DFT results

[r2SCAN] In2NP (space group P3m1): volume = 20.4 Å³/atom
[PBEsol] tetragonal Pd3Cu (space group I4/mmm): volume = 13.8 Å³/atom